{"compound": "ordered Ga0.2Al0.8P", "space_group": "R3m, rhombohedral", "system": "+3% biaxial strain parallel to (0001), zero out-of-plane strain", "method": "DFT (PBEsol)", "electron effective mass [m₀]": 0.34}